Calculated properties

formula; space group; case; theory; result
Ca2Zr3O8; C2/m; V on Zr's site, site 4h at 0 0.26 0.5; r2SCAN with HSE06 band edges; "unpaired electrons (charge +1) 0.00; unpaired electrons (charge 0) 1; unpaired electrons (charge -1) 2; unpaired electrons (charge -2) 3"
NaP₁₅; P-1, No. 2; Si substitutional on P, 2i site at (0.34, 0.69, 0.93); HSE; "transition level above valence band (+1/0) 0.57 eV; transition level below conduction band (+1/0) 1.47 eV; transition level above valence band (0/-1) 0.94 eV; transition level below conduction band (0/-1) 1.10 eV"